DFT results

TiAuAl (F-43m) by PBEsol (remark: doubtful) -> mean electronic relative permittivity 25.12, long-wavelength refractive index (mean over directions) 5.012
CaMgZn2Ga (#119) by PET-MAD-S 1.6 (machine-learned potential) -> lowest optical phonon at the zone centre (negative if imaginary) 104.9 cm⁻¹